DFT results

formula & symmetry & case & functional & remark & result \\
\hline
Mo(110) with 3.6 Cl/nm² on the terrace & - & etch step *MoCl2 + *Cl → MoCl3(g) (the Mo is an adatom, and takes Cl from the terrace), surface area of 1.12 nm² per cell & RPBE//r2SCAN+rVV10 & not checked against measurements; a higher saddle may lie on the way; other bonds change too; the open-shell product is less sure & highest overall barrier between any state and a later state, with the desorption step counted 4.11 eV \\
SiH2(NEt2)2 adsorbed on 4H-SiC(0001), with one OH on each top Si atom & - & molecular adsorption, coverage 0.56 nm⁻² & r2SCAN+rVV10 & an idealized termination & q_ads (Bader, net) 0.02 e; E_vac(after adsorption) − E_vac(before adsorption) 0.24 eV \\
Cu & Fm-3m, no. 225 & substitutional vanadium impurity & GGA-PBEsol & this method missed its lab check & diagonal component of the isotropic elastic dipole tensor, P_11 = P_22 = P_33 (positive for lattice expansion) 3.2 eV \\
single Mo adatom on Ru(1 ML, pseudomorphic)/Ta(110) & - & - & r2SCAN+rVV10 & not checked against measurements; the adatom is metastable, as it's lower once it enters or rearranges the surface; it may sink or react before it hops; the slab's magnetism may be an artefact; the clean slab's structure differs between functionals; the added element's arrangement is assumed & hopping diffusion barrier E_hop along the lowest-barrier direction 0.535 eV \\
the reaction CNH* → CN* + H* on Co(0001) & - & - & harmonic transition-state theory on r2SCAN+rVV10//rev-vdW-DF2 & the same calculation in rev-vdW-DF2 missed its lab check on barriers & log₁₀ of the forward rate constant k_f (s⁻¹) at 200 °C 8.2; log₁₀ of the forward rate constant k_f (s⁻¹) at 300 °C 9.0; log₁₀ of the forward rate constant k_f (s⁻¹) at 400 °C 9.5; log10 of the site-normalized backward rate constant in s⁻¹ at unit coverages, 300 °C 3.0 \\
Si0.5Ge0.5(100), with OH on each dimer's Si and H on its Ge, on alternate sides of the row & - & reaction BuSH → SBu* + H* (by S-H scission, opening one of the surface's Si-Ge bonds; BuSH = butanethiol), 1.22 nm² cell, gas at 10 Pa & transition-state theory on ωB97M-V//r2SCAN+rVV10 & r2SCAN+rVV10 missed its lab check on sticking probabilities; one random arrangement of the alloy; the product can fall back, so it assumes a further step that takes 1 s & log10 of the net turnover frequency in s⁻¹ at 150 °C, neglecting competing reactions -9.7; log10 of the net turnover frequency in s⁻¹ at 250 °C, neglecting competing reactions -8.0; log10 of the net turnover frequency in s⁻¹ at 350 °C, neglecting competing reactions -7.1; log10 of the net turnover frequency in s⁻¹ at 450 °C, neglecting competing reactions -7.7 \\
Mg-substituted rutile TiO₂ with interstitial hydrogen (8-f.u. supercell, 1 Mg_Ti, 2 H_i) & - & energetically most favorable arrangement found, stress-free monoclinic cell (Cm), referred to ideal rutile axes with a ≤ b & DFT-LDA & not checked against measurements; undoped rutile TiO2 comes out much too soft; includes local shifts around the defects & average a-axis polar displacement of titanium atoms 0.067 angstrom; mean Ti polar displacement along the b axis 0.043 angstrom; average polar displacement of Ti along c 0.000 angstrom; ionic polarization P_ion (nominal charges) 10.1 μC cm⁻² \\
wurtzite GaN & P63mc & Ti on Ga's site, charge +1 & GGA-PBEsol & from a small supercell, whose images affect the defect strongly & separation between the titanium atom and each of its 4 nearest nitrogen atoms 1.93 angstrom; radial force constant k_r between Ti and each of its 4 nearest N neighbours 12.0 eV/Å² \\
amorphous mixed oxide of indium, gallium and zinc in the atomic proportions 1:3:2 & - & O atom (bonded to 1 Ga and 2 Zn; 2.89 Å from the defect) at an O vacancy (charge 0; the missing O was bonded to 2 In and 1 Ga; nearest metals Ga at 1.6 Å, In at 1.7 Å, In at 2.2 Å, Zn at 2.7 Å and Ga at 2.7 Å) & r²SCAN & such values missed their lab check; a learned potential made the glass & oxygen-17 quadrupolar coupling C_Q 5.06 MHz; EFG asymmetry parameter η 0.67 \\
La–Ge co-doped polar o-phase ZrO₂ (Pca2_1) with La on 12.5% and Ge on 6.25% of cation sites, compensated by vacancies on 3.12% of O sites & - & σ = 0, Zr₂₆La₄Ge₂O₆₂ SQS (one configuration), homogeneous P reversal through Pbcm, O anions traversing the metal planes & r2SCAN+rVV10 & not checked against measurements; the polar phase is strongly distorted; a more distorted form of the stress-free polar phase is lower; includes an atom's hop to another site & energy barrier for polarization reversal 184.5 meV per formula unit; energy offset of the reversed-polarization state from the starting state, without dopant migration 29.9 meV per formula unit; half of the polarisation reversal 2P_s along the c-axis 72.6 μC cm⁻² \\
3-layer stack of H-MoTe2 in AbA BcB AbA stacking & - & stacking read from the bottom up, capitals denote anions, perpendicular displacement field D/ε0, positive from bottom to top, ions clamped & HSE06 on r2SCAN+rVV10 geometries & not checked against measurements & out-of-plane electronic polarizability per unit area divided by ε_0 (slope of potential step vs. field) 18.74 angstrom \\
Zr₅Al₃ & I4/mcm, no. 140 & - & r2SCAN+rVV10//rev-vdW-DF2 & not checked against measurements; a lower electronic state may exist & Δ_fG at T = 200 °C within the harmonic approximation -0.424 eV atom⁻¹; Δ_fG at T = 300 °C within the harmonic approximation -0.421 eV atom⁻¹; Δ_fG at T = 400 °C within the harmonic approximation -0.419 eV atom⁻¹ \\
Si(100)-(2×1):NH₂,H (1 NH₂ + 1 H per dimer, all NH₂ on one side of the row) & - & reaction N-H* + Si2Cl6 → N-Si(SiCl3)Cl2* + HCl (first ligand exchange; SiCl3 = trichlorosilyl), in-plane supercell area of 1.18 nm² & transition-state theory on HSE06-D3(BJ)//r2SCAN+rVV10 & r2SCAN+rVV10 missed its lab check on barriers; the products lie above the transition state & base-10 log of the elementary-step rate constant, in s⁻¹, from the adsorbed initial state at 400 °C 11.3 \\
amorphous TiO₂ with 4.1 OH/nm² & - & reaction O-H* + Ru(EtCp)2 → O-Ru(EtCp)* + EtCpH (Ru(EtCp)2 = bis(ethylcyclopentadienyl)ruthenium) at a full inhibitor layer of butylphosphonic acid (bound by BuPO3H2 + OH* → PC4H10O3* + H2O; 3.4 per nm²), A = 1.46 nm² per cell & optB88-vdW//r2SCAN+rVV10 & not checked against measurements; from a constrained structure, not a true saddle; its electronic state is in doubt; one patch of a glass that a learned potential made & transition-state energy referenced to the reactants at infinite separation 7.95 eV; activation energy from the adsorbed state 9.13 eV; inhibitor-induced shift in transition-state energy (inhibited minus uninhibited surface, each at its best site) 7.92 eV \\
CoCp adsorbed on Co/Si-terminated CoSi(100) precovered with 13.7 Si per nm² & - & 1.17 nm² cell & RPBE//rev-vdW-DF2 & the same calculation in rev-vdW-DF2 missed its lab check on clean surfaces & E_form (ref. Co(s), CH₄(g), H₂(g)) 5.62 eV; coverage-induced change in adsorption energy from the clean surface (positive if weaker) -0.10 eV \\
gaseous SiMe2(OH)2 & - & name: dihydroxydimethylsilane & ωB97M-V without VV10//ωB97X-D3(BJ) & not checked against measurements & static electronic polarizability (α_xx + α_yy + α_zz)/3 8.72 Å^3 \\